Computed values

Crystal & Symmetry & System & Functional & Result \\
\hline
indium(II) selenide & No. 58 & temperature: 600, bands: hse06, carriers: electrons, doping: 19 & phonons at Γ and the response to a field (r2SCAN+rVV10) & total (electronic + ionic) dielectric constant passed to AMSET 18.3; effective polar-mode energy E$_{po}$ 22 meV \\
Ag2BeGeTe4 & I-4 & - & r2SCAN with the gap of HSE06, with independent particles & 248 nm k value of the film 2.04; n (film, λ = 248 nm) 2.58 \\
Fe$_{6}$Ta$_{4}$TiSb$_{5}$ & No. 82 & double counting: fixed, bands: r2scan, kelvin: 600 & r2SCAN+DMFT at 600 K with a fixed double counting & relative change in resistivity for a tenfold reduction in the assumed scattering rate 9 %; electronic thermal conductivity κ$_{e}$ in the paramagnetic state at 600 K from DMFT 0.2 W/mK \\
Mn$_{2}$CoO$_{3}$ & No. 131 & - & r2SCAN+U & formation energy -1.62 eV/atom \\
SrLiAs & No. 187 & temperature: 300, grain: 50 & Boltzmann equation in PET-MAD, on a structure that the potential relaxed and DFT didn't & κ$_{l}$,avg (grain size 50 nm, 300 K, MLIP-BTE) 3.05 W/mK \\
ZnGe$_{4}$Se$_{5}$ & No. 160 & - & the RPA on the rivals' mixture (on r2SCAN's orbitals) & energy above the mixture of competing phases (RPA) 78 meV atom⁻¹ \\
AuSiAs & No. 160 & - & HSE06+D3 & mean atomic volume 21.7 Å³/atom \\
WRb$_{12}$O$_{6}$ & No. 148 & - & r²SCAN & mean atomic volume 44.1 Å³/atom \\
SnHf$_{4}$Ge$_{3}$Te$_{4}$(0 0 1) & No. 111 & - & r²SCAN & surface energy γ 0.07 J m-2 \\
CsCoMn2O6 & P63/mcm & - & r2SCAN+U & calculated electronic band gap 2.53 eV \\
NaZnSnSb & P21 & (10-1) surface & r²SCAN & surface energy γ 0.41 J m-2 \\
CaPt3O6 & Cmmm & (021) surface & r²SCAN & surface energy γ 1.18 J m-2 \\